At the HSE06 level, MnGeTeO6 [P312] shows a calculated smallest valence-to-conduction band separation at the same k-point of 3.32 eV and a calculated energy gap including spin-orbit interaction of 3.22 eV.